* CH₂CCHCCH on Al/Ir-terminated IrAl(110): rev-vdW-DF2 zero-point energy change on adsorption 0.1 eV, net Bader charge on the adsorbate -1.46 e, work function change on adsorption (one adsorbate per 1.02 nm²) -0.60 eV, highest harmonic wavenumber of the adsorbate 3066 cm-1
* unsupported 5-cation-layer (111) slab cleaved from ferroelectric o-ZrO₂ (Pca21), polarized along c, with OH⁻ and H⁺ bound to the positive and negative surfaces respectively, each at a coverage of 1 per 46 Å²: r²SCAN+rVV10 (remark: not checked against measurements) surface stress along the cell's 7.17 Å edge (positive if tensile) 5.05 N/m, surface stress perpendicular to the cell's 7.17 Å edge (positive if tensile) 2.72 N/m, magnitude of the shear surface stress along the cell's 7.17 Å edge 0.12 N/m
* breakdown of CH₃CCHC(CH₃)O already adsorbed on Al/Co-terminated CoAl(110) into CH₃C(CH)O* and CH₃C*: RPBE//rev-vdW-DF2 activation barrier from the adsorbed reactant 0.36 eV
* gas-phase reaction YCp2(SiH3) → YCp2 + SiH3: ωB97M-V//PBE0-D3(BJ) (remark: not checked against measurements) bond dissociation enthalpy at 298 K 283.5 kJ/mol, Gibbs energy of reaction at 298 K and 1 bar 242 kJ/mol, Gibbs energy of reaction at 500 K and 1 bar 212 kJ/mol, Gibbs energy of reaction at 700 K and 1 bar 182 kJ/mol
* third intermediate in the aqueous cleavage of the Sb-O bond of Sb(OH)2-OSb(OH)2 (a cluster model of the native oxide of a III-V compound of Sb) by water, 3 further explicit waters, in pure water, associative path; at this point: adduct: B3LYP-D4/C-PCM Sb-O distance (bond to the leaving group) 2.616 Å
* amorphous mixed oxide of indium, gallium and zinc in the atomic proportions 1:3:6, Zn atom (bonded to 3 O; to 4 O without the defect; 1.76 Å from the defect) at an O vacancy (charge 0; the missing O was bonded to 1 In, 2 Ga and 1 Zn; nearest metals Ga at 1.7 Å, Ga at 1.7 Å, Zn at 1.8 Å, In at 2.7 Å and Ga at 3.2 Å): r²SCAN (remark: such values missed their lab check; a learned potential made the glass) quadrupole coupling C_Q of ⁶⁷Zn 23.0 MHz, field-gradient asymmetry η 0.49
* Mg1 O1, B-for-Mg substitution (BMg), most stable geometry for each charge state: HSE (remark: not checked against measurements) lowest principal value of the elastic dipole (positive if it expands the crystal) (charge -1, Fermi level at the valence band top) 5.1 eV, middle principal value of the elastic dipole (positive if it expands the crystal) (charge -1, Fermi level at the valence band top) 14.4 eV, highest principal value of the elastic dipole (positive if it expands the crystal) (charge -1, Fermi level at the valence band top) 14.4 eV
* B-doped stepped Mo(321) (one substitutional dopant in the top plane): BEEF-vdW on rescaled rev-vdW-DF2 geometries (remark: the same calculation in rev-vdW-DF2 missed its lab check on pure metals) substitution energy (B taken from gaseous BH3 minus 3/2 H2, Mo returned to solid Mo) -1.39 eV, segregation energy (from the like site 4.0 Å deep, negative if this site is favored) -2.52 eV
* layered hexagonal GaN doped with 25 cat% Sc, held flat, 0 GPa, Ga₃₆Sc₁₂N₄₈ quasirandom supercell, single configuration: r²SCAN+rVV10 volume per cation site 23.07 Å³, c/a ratio 1.339
* the gas-phase dissociative electron attachment e⁻ + CdMe2 → CdMe⁻ + CH3: B2GP-PLYP-D3(BJ)//ωB97X-D3(BJ) (remark: not checked against measurements) thermochemical threshold energy at 0 K 1.70 eV
* Ge (space group Fd3̄m), S substituting for Ge at the (111) coherent twin boundary, in the q = 0 charge state: r²SCAN (VASP) Bader charge of S (on the site nearest the fault plane) -0.8 e, shortest S-Ge distance (on the site nearest the fault plane) 2.368 Å, displacement of S off its site (on the site nearest the fault plane) 1.07 Å, Bader charge of S (far from the fault) -0.8 e, shortest S-Ge distance (far from the fault) 2.386 Å, displacement of S off its site (far from the fault) 1.05 Å
* bixbyite In2O3 (space group Ia-3), Co on In's site, in its lowest form at each charge: HSE (remark: the supercell may bias an open shell's anisotropy; not checked against measurements) lowest principal value of the elastic dipole (positive if it expands the crystal) (charge -1, Fermi level at the valence band top) -3.7 eV, middle principal value of the elastic dipole (positive if it expands the crystal) (charge -1, Fermi level at the valence band top) -3.4 eV, highest principal value of the elastic dipole (positive if it expands the crystal) (charge -1, Fermi level at the valence band top) -3.4 eV
* gaseous Mo(CO)5(PF3)⁻, doublet, anion of: pentacarbonyl(trifluorophosphine)molybdenum: ωB97X-D3(BJ) Hirshfeld charge on the Mo atom 0.13 e, least positive Hirshfeld charge on one carbonyl ligand -0.21 e, most positive Hirshfeld charge on one carbonyl ligand -0.17 e, Hirshfeld charge on the trifluorophosphine ligand -0.24 e, Hirshfeld spin population on the Mo atom 0.15, lowest Hirshfeld spin population on one carbonyl ligand 0.00
* CH₃N* → CH₂N* + H* on the Si-terminated C54-TiSi₂(111) surface: harmonic transition-state theory on RPBE//rev-vdW-DF2 log10 of the forward rate constant in s⁻¹ (200 °C) 0.5, log10 of the forward rate constant in s⁻¹ (300 °C) 2.6, log10 of the forward rate constant in s⁻¹ (400 °C) 4.1, log10 of the backward rate constant in s⁻¹ (300 °C, per site at unit coverages) 8.7
* Si(111), with one Cl on each top Si atom: r²SCAN+rVV10 (remark: a thin slab's edges, which may be those of its other face) valence band maximum relative to the vacuum level -5.92 eV, conduction band minimum relative to the vacuum level -4.73 eV
* pristine Ru(0001), reaction [C5H6O2]H* + AlMe2(OiPr) → [C5H6O2]AlMe(OiPr)* + CH4 (AlMe2(OiPr) = isopropoxodimethylaluminium) at a full inhibitor layer of acetylacetone (enol) (bound by Hacac → C5H7O2* + ½ H2; 2.5 per nm²), 1.57 nm² supercell: r²SCAN+rVV10 Bader charge of the reacting O atom at the transition state -1.30 e, Bader charge of the reacting H atom at the transition state 0.49 e, Bader charge of the reacting Al atom at the transition state 2.48 e, Bader charge of the reacting C atom at the transition state -0.67 e